Calculated properties

Mo1 Se6 Te2 W3, sheet, in-plane uniaxial ε = +1%, ⊥ shortest lattice translation | DFT (PBE) | energy relative to the unstrained cell 1.053 meV/atom | uniaxial stress, positive in tension 1.008 N/m
t-zirconium oxide, (110) biaxial strain, ε = -1% | PET-OMAD-S (machine-learned potential) | energy relative to the unstrained cell 2.782 meV/atom | mean in-plane stress, positive in tension -4.171 GPa
Hf3 N4 Zr1 in No. 12, ε_[001] = +1%, uniaxial | PET-OMat-S (machine-learned potential) | energy relative to the unstrained cell 1.039 meV/atom | uniaxial stress, positive in tension 2.849 GPa
Ge2 Hg3 Mg1 Se8 in No. 5, (001) biaxial strain, ε = +1.6% | PET-OMat-S (machine-learned potential) | energy relative to the unstrained cell 2.689 meV/atom | mean in-plane stress, positive in tension 0.921 GPa
As2 Ga2 Sr1 in No. 14, (001) biaxial strain, ε = -2% | MACE-MPA-0 (machine-learned potential) | energy relative to the unstrained cell 3.597 meV/atom | mean in-plane stress, positive in tension -1.150 GPa
Ge1 N4 Si1 Zn2 in No. 4, applied [001]–[010] shear of +6.75% | MACE-MPA-0 (machine-learned potential) | energy relative to the unstrained cell 14.52 meV/atom | shear stress 6.118 GPa
Mo1 S4 W1 in No. 164, (0001) biaxial strain, ε = -1% | PBE+D3(BJ) | energy relative to the unstrained cell 3.452 meV/atom | mean in-plane stress, positive in tension -3.050 GPa
cinnabar mercuric telluride, (0001) biaxial strain, ε = +2.25% | r2SCAN meta-GGA | energy relative to the unstrained cell 2.067 meV/atom | mean in-plane stress, positive in tension 0.413 GPa
wurtzite carborundum, (0001) biaxial strain, ε = -1% | Tersoff (force field) | energy relative to the unstrained cell 3.922 meV/atom | mean in-plane stress, positive in tension -6.349 GPa
iron sesquioxide (Fe₂O₃) in No. 167, (0001) biaxial strain, ε = -1.5% | rigid-ion Morse (force field) | energy relative to the unstrained cell 5.514 meV/atom | mean in-plane stress, positive in tension -6.290 GPa
bismuth oxide fluoride (BiOF) in No. 166, -3.6% equibiaxial strain in (0001), other strain components zero | DFT (PBEsol) | energy relative to the unstrained cell 34.28 meV/atom | mean in-plane stress, positive in tension -10.37 GPa
Co2 Ni1 Si6 in No. 164, ε_[0001] = +1.2%, uniaxial | MACE-MPA-0 (machine-learned potential) | energy relative to the unstrained cell 1.499 meV/atom | uniaxial stress, positive in tension 2.950 GPa
scheelite-type CaMoO4 in I41/a, -1.5% biaxial strain in the (001) plane, other dimensions held | PET-MAD-S 1.6 (machine-learned potential) | energy relative to the unstrained cell 4.153 meV/atom | mean in-plane stress, positive in tension -3.565 GPa
V2InC in P63/mmc, -1.5% uniaxial strain along [1-100] | MACE-MPA-0 (machine-learned potential) | energy relative to the unstrained cell 2.161 meV/atom | uniaxial stress, positive in tension -3.423 GPa
indium(II) sulfide (InS) in No. 12, +3% equibiaxial strain in (010), other strain components zero | PBE+D3(BJ) | energy relative to the unstrained cell 13.43 meV/atom | mean in-plane stress, positive in tension 3.006 GPa
LiSbO2 in Pmma, +2% biaxial strain in the (001) plane | DFT (PBE) (remark: doubtful) | energy relative to the unstrained cell 5.712 meV/atom
rock-salt scandium mononitride, +2.4% equibiaxial strain in (001), other strain components zero | PET-MAD-S 1.6 (machine-learned potential) | energy relative to the unstrained cell 18.60 meV/atom | mean in-plane stress, positive in tension 10.31 GPa
HfTi4S3Se7 in P3m1, +2.4% biaxial strain in the (0001) plane | r2SCAN+D3(BJ) | energy relative to the unstrained cell 10.88 meV/atom | mean in-plane stress, positive in tension 3.328 GPa
NbWReS6, sheet, -1% uniaxial strain in its plane, at right angles to a shortest lattice vector | PET-MAD-S 1.6+D3(BJ) (machine-learned potential) | energy relative to the unstrained cell 0.884 meV/atom | uniaxial stress, positive in tension -1.021 N/m
monoclinic GaAlO3 in C2/m, +5.4% shear strain between [001] and [010] | PET-MAD-S 1.6 (machine-learned potential) | energy relative to the unstrained cell 5.142 meV/atom | shear stress 3.024 GPa
Cu1 Ga1 Sb2 Te5 in No. 156, (0001) biaxial strain, ε = +1.2% | PBE+D3(BJ) (remark: doubtful) | energy relative to the unstrained cell 1.645 meV/atom
Cr1 O6 V1 W1 in No. 113, (001) biaxial strain, ε = +1.2% | MACE-MPA-0 (machine-learned potential) | energy relative to the unstrained cell 2.913 meV/atom | mean in-plane stress, positive in tension 3.437 GPa
Pb3 Se4 Sn1 in No. 123, ε_[110] = +1.6%, uniaxial | HSE06 hybrid DFT (remark: doubtful: it includes the strain energy of another functional's geometry) | energy relative to the unstrained cell 5.847 meV/atom
Cu2ZnO4 in I41/amd, -1.5% biaxial strain in the (100) plane, other dimensions held | MACE-MPA-0+D3(BJ) (machine-learned potential) | energy relative to the unstrained cell 2.920 meV/atom | mean in-plane stress, positive in tension -2.765 GPa
Cd2Zr2P3Cl3 in C2/m, +3% uniaxial strain along [001], other dimensions held | PET-OMAD-S+D3(BJ) (machine-learned potential) | energy relative to the unstrained cell 6.492 meV/atom | uniaxial stress, positive in tension 3.182 GPa
W3Mo in P2/m, +1.5% uniaxial strain along [100], other dimensions held | SevenNet-l3i5 (machine-learned potential) | energy relative to the unstrained cell 4.612 meV/atom | uniaxial stress, positive in tension 5.987 GPa
Cu2ZnGeSe4 in I-4, -3% uniaxial strain along [110], other dimensions held | DFT (PBEsol) | energy relative to the unstrained cell 7.473 meV/atom | uniaxial stress, positive in tension -3.696 GPa
Ge1 Si3 Ti4 in No. 10, +1.6% strain along [001], no Poisson relaxation | SevenNet-l3i5 (machine-learned potential) (remark: doubtful) | energy relative to the unstrained cell 2.425 meV/atom | uniaxial stress, positive in tension 3.244 GPa
Cs1 Er1 Se4 in No. 125, ε_[001] = -1.6%, uniaxial | SevenNet-l3i5 (machine-learned potential) (remark: not the ground state) | energy relative to the unstrained cell 0.923 meV/atom | uniaxial stress, positive in tension -0.617 GPa
InAlSb2 in R3m, +4.5% shear strain between [1-100] and [0001] | r2SCAN meta-GGA | energy relative to the unstrained cell 4.724 meV/atom | shear stress 1.032 GPa
BST 50/50 (BaSrTi₂O₆) in No. 6, ε_[100] = +1.5%, uniaxial | PET-OMAD-S (machine-learned potential) | energy relative to the unstrained cell 0.652 meV/atom | uniaxial stress, positive in tension 1.089 GPa
Co1 Cu1 Mo1 Ni1 in No. 119, applied [110]–[001] shear of +0.75% | PET-MAD-S 1.6 (machine-learned potential) | energy relative to the unstrained cell 0.212 meV/atom | shear stress 0.831 GPa